Calculated properties

r²SCAN ΔSCF on r²SCAN+rVV10 geometries run on C-type (bixbyite) In2O3(111) without adsorbates, surface In atom (bonded to 5 O, and to S of the adsorbate; 1.2 Å below the adsorbate-free surface's top heavy atom) beside intact adsorbed EtSH, areal coverage of 0.56 per square nanometer (remark: its lab check passed, but had no case like this; at best metastable, as a reacted form is lower) finished: core-level In 3d5/2 binding-energy shift (relative to the substrate's own line) = 0.23 eV, initial-state part of the In 3d5/2 shift (relative to the substrate's own line) = 0.23 eV, final-state (screening) part of the In 3d5/2 shift (relative to the substrate's own line) = 0.00 eV
HSE06-D3//r²SCAN+rVV10 run on EtSH adsorbed on fluorinated anatase TiO2(001), with 4.7 terminal F per nm², adsorbed as the whole molecule, 0.78 per square nanometre (remark: not checked against measurements; the real surface's reconstruction is left out) finished: adsorption energy (negative if bound) = -0.85 eV
rev-vdW-DF2 run on adsorbate-free GaN(10-10), ordered monolayer of the thiol C6HF5S (R-SH → RS* + H*, R = pentafluorophenyl, H* on a surface anion), 2-molecule cell, 4.06 molecules/nm² finished: mean number of bonds to the surface = 1.5 per molecule, mean bond length from the molecule's S to the surface's Ga = 2.44 Å
r²SCAN+rVV10 with HSE06 band edges run on Al2SbAs (space group P-4m2), Ta_i defect, ordered alloy (remark: a lower state may be missing; spin-orbit coupling matters here, and is left out; less sure for a partly filled d or f shell) finished: transition level above valence band (+2/+1) = 0.77 eV, transition level below conduction band (+2/+1) = 0.57 eV, transition level above valence band (+1/0) = 1.19 eV, transition level below conduction band (+1/0) = 0.15 eV
HISS run on Si_Hf near the a-HfO2/a-In3GaZn2O8 interface, 6-coordinated site (all O) in amorphous In3GaZn2O8, 0.2 Å away from interface 1 (remark: one site in one model; includes a wider rearrangement of the stack; involves a charge at which the stack's own anions bond to each other; not converged with the cell's size; the same calculation in HSE06 missed its lab check) finished: effective correlation energy U (charge +1) = -1.03 eV
r²SCAN with half a core hole run on amorphous InGaZnO_x (In/Ga/Zn molar ratio 3/2/1), O atom (neighbours Ga at 1.93 Å (which has 4 O), In at 2.18 Å (6 O), In at 2.26 Å (4 O), In at 2.27 Å (6 O); 2.56 Å from the defect) at an O vacancy (charge 0; the missing O was bonded to 2 In and 1 Ga; nearest metals In at 1.5 Å, In at 1.8 Å, Ga at 2.2 Å, In at 3.6 Å and Ga at 3.7 Å), 1 eV smearing, energy calibration from the experimental ZnO peak position (remark: such values missed their lab check; a learned potential made the glass; the structure isn't a minimum in HSE06) finished: onset of the O K-edge absorption (where the cross-section reaches 0.25 Mb) = 530.97 eV, centroid of the O K-edge absorption (over 528 to 548 eV) = 538.44 eV, peak energy of the O K-edge absorption (1st of 2 peaks) = 533.8 eV, peak energy of the O K-edge absorption (2nd of 2 peaks) = 537.9 eV
rev-vdW-DF2//r²SCAN+rVV10 run on α-cristobalite SiO2(101) with 4.9 Q3 silanols (single Si-OH) per nm², reaction O-AlMeCl* + OH → O-AlCl(OH)* + Me (ligand's substitution by a radical; following O-H* + AlMe2Cl → O-AlMeCl* + CH4; the grafted Al is bonded to one O and one OH of the surface), 1.63 nm² slab cell (remark: not checked against measurements; the surface has already gained unpaired spins) finished: adsorption energy before reaction (negative if bound) = -1.66 eV
r2SCAN meta-GGA run on amorphous InGaZnO_x (In/Ga/Zn molar ratio 10/1/1), O atom (bonded to 4 In at 2.17 to 2.40 Å), pristine, quenched model 7 (remark: such values missed their lab check; a learned potential made the glass) finished: quadrupole coupling C_Q of ¹⁷O = 1.59 MHz, field-gradient asymmetry η = 0.58
r2SCAN meta-GGA run on amorphous In-Ga oxide (In:Ga = 1:5), O atom (bonded to 3 Ga; 2.58 Å from the defect) at an O vacancy holding two H (charge 0; as two H on metals; the missing O was bonded to 3 Ga; nearest metals Ga at 1.9 Å, Ga at 2.0 Å, Ga at 2.1 Å, Ga at 3.7 Å and Ga at 3.9 Å) (remark: not checked against measurements; a learned potential made the glass; with the core hole its sign may differ) finished: initial-state O 1s binding-energy shift (relative to its element's mean in the defect-free film) = 0.17 eV, initial-state O 1s binding-energy shift (relative to the same atom without the defect) = 0.14 eV
r²SCAN on HSE06 geometries run on baddeleyite-type hafnium oxide, In_Hf-In_Hf pair, charge -1, spin 1/2, about C1 symmetry, nucleus: O with 3 Hf at 2.04 to 2.15 Å, 2.74 Å from the atom with the most spin (remark: this charge is never the stable one) finished: quadrupole coupling eQVzz/h of ¹⁷O = -1.32 MHz, net spin on the atom (in its Voronoi cell) = 0.067 electrons
r2SCAN meta-GGA run on HfC (hafnium carbide) (space group Fm-3m), interstitial boron diffusion, rate-limiting transition state for 3D diffusion, B adjacent to 2 C finished: vibrational energy ħω of B in the fixed host (lower of two modes across the path) = 124 meV, vibrational energy ħω of B in the fixed host (higher of two modes across the path) = 134 meV
rev-vdW-DF2 run on (110)-oriented silicon with hydrogen surface termination outside the reaction site, band of the Ge-H stretch of GeH bonded to Ge and two Si (one mode per cell) at the reacting site after the step GeH4(g) → GeH3* + H* (at two bonded surface atoms (bare Ge and bare Ge)), lateral cell size 1.3 nm² (remark: not checked against measurements; the product may have lower forms) finished: infrared intensity (per cell, field normal to the surface) = 10 km/mol
r2SCAN meta-GGA run on non-crystalline In-Zn oxide of metal composition In:Zn = 1:2, In atom (bonded to 5 O; 3.70 Å from the defect) at an O vacancy (charge 0; the missing O was bonded to 3 Zn; nearest metals Zn at 1.5 Å, Zn at 1.7 Å, Zn at 1.7 Å, Zn at 2.9 Å and Zn at 3.2 Å) (remark: such values missed their lab check, which had only other elements; a learned potential made the glass; the sign means little, as η is near 1) finished: quadrupole coupling C_Q of ¹¹⁵In = -283 MHz, field-gradient asymmetry η = 0.91
r2SCAN meta-GGA run on monoclinic ZrO2 (space group P21/c), Hf on Zr's site next to interstitial H, charge +1 (remark: such values missed their lab check) finished: initial-state O 1s binding-energy shift from the perfect crystal (one atom 1.2 Å from the defect's centre) = 1.64 eV, initial-state O 1s binding-energy shift from the perfect crystal (one atom 1.6 Å from the defect's centre) = 0.24 eV, initial-state O 1s binding-energy shift from the perfect crystal (one atom 2.2 Å from the defect's centre) = 0.15 eV, initial-state O 1s binding-energy shift from the perfect crystal (one atom 2.5 Å from the defect's centre) = 0.19 eV, initial-state O 1s binding-energy shift from the perfect crystal (one atom 2.8 Å from the defect's centre) = 0.26 eV, initial-state O 1s binding-energy shift from the perfect crystal (one atom 2.9 Å from the defect's centre) = 0.23 eV
HSE06 + one-dimensional multiphonon theory run on beta-silicon nitride, P_Si-P_Si pair, net spin moment: 1 μB for charge +1, 0 μB for charge 0, metastable defect configuration for charge 0 (remark: one charge is never the lowest (negative U); other routes probably dominate; depends on where the coupling is taken; such values missed their lab check badly, and real capture can be far faster) finished: direct multiphonon capture cross-section at 300 K (electron capture at charge +1) = 3.5e-16 cm², direct multiphonon capture cross-section at 150 K (electron capture at charge +1) = 3.3e-16 cm², direct multiphonon capture cross-section at 450 K (electron capture at charge +1) = 5.5e-16 cm², direct multiphonon capture coefficient at 300 K (electron capture at charge +1) = 4.8e-09 cm³/s, activation energy of the capture cross-section near 300 K (electron capture at charge +1) = 0.02 eV
RPBE//rev-vdW-DF2 run on step Al(CH3)I2* → AlI2* + CH3* on the (001) surface of η2-CuAl (b < c < a) with Al/Cu termination finished: activation barrier from the adsorbed reactant = 0.57 eV, energy of the transition state relative to the gas-phase reactant = -0.72 eV